First-principles data

| Crystal | Space group | Method | ΔEf [eV atom⁻¹] | observed |
|---|---|---|---|---|
| LiCuO2 | P41212 | r2SCAN+rVV10 | -1.3 | - |
| ZnSeO4 | I-4 | DFT-r2SCAN | -1.0 | ZnSeO4 (phase not stated): formation enthalpy = -674 kJ/mol |
| monoclinic MoO₄Zn | - | r2SCAN+D4 | -2.0 | MoO4Zn (P-1): formation enthalpy = -1139.7 kJ/mol |
| Cl₆Cs₂CuH | I4/mmm, tetragonal | r2SCAN+rVV10 | -1.4 | - |
| Cl₁₂Cs₄Ge₃Mg | R3m, rhombohedral | r2SCAN+rVV10 | -1.8 | - |
| NbZr | P4/mmm, tetragonal | DFT-r2SCAN | 0.1 | - |
| Al₂As₂MgSe₄ | P3̄m1, trigonal | optB86b-vdW | -0.7 | - |
| In₁₃N₃ | R3m, rhombohedral | r2SCAN+rVV10 | 0.0 | - |
| LiMoO₆Ta | P31c, trigonal | DFT-r2SCAN | -2.5 | - |
| KIO3 | Pna21 | DFT-r2SCAN | -1.0 | KIO3 (P1): formation enthalpy = -501.4 kJ/mol, or -1.039 eV/atom (298 K) |
| LiB3 | P6/mmm | DFT-r2SCAN | -0.2 | - |
| HfHg | P4/mmm | DFT-r2SCAN | -0.1 | - |
| RbTiO(BO3) | P3 | DFT-r2SCAN | -2.8 | - |
| ClHRa | P4/nmm, tetragonal | DFT (LDA) | -1.7 | - |
| Cl₆Cs₂GaSb | Fm3̄m, cubic | r2SCAN+rVV10 | -1.6 | - |
| CdGaPS | Pmn21 | DFT-HSE06 | -0.6 | - |
| Cs₄LuO₈Sc₃ | P6₃/mmc, hexagonal | DFT-r2SCAN | -2.8 | - |
| CuLiPd₂ | P4/mmm, tetragonal | DFT-r2SCAN | -0.3 | - |
| Mo₄NbZr | P4/mmm, tetragonal | DFT-r2SCAN | -0.1 | - |
| AgBa₆InN₂ | P6̄m2, hexagonal | DFT-r2SCAN | -0.5 | - |
| Ag₃Ba₄Si₂₀ clathrate | - | DFT-r2SCAN | -0.2 | - |
| Ag3P2Te | P21/c | DFT-r2SCAN | 0.0 | - |
| BiI₂Sb | C2/m, monoclinic | r2SCAN+D4 | -0.3 | - |
| Zr2Te3 | P3m1 | r2SCAN+D4 | -1.0 | - |
| HgLiO₆Ta₂ | R3̄, rhombohedral | r2SCAN+rVV10 | -2.6 | - |
| CoEuO₃ | Imma, orthorhombic | DFT-r2SCAN | -2.2 | - |
| Ar₂BiF₆Sc | Fm3̄m, cubic | DFT-r2SCAN | -2.7 | - |
| F₃Li₃MnO | P4/mmm, tetragonal | r2SCAN+U | -2.8 | - |
| MgN₂Zr | I4₁/amd, tetragonal | DFT-r2SCAN | -1.6 | - |
| LiN₂Ta | I4₁/amd, tetragonal | optB86b-vdW | -1.2 | - |
| NaNbO₂ | P6₃/mmc, hexagonal | r2SCAN+rVV10 | -2.5 | - |
| ClGe₂ | P3̄m1, trigonal | r2SCAN+D4 | -0.4 | - |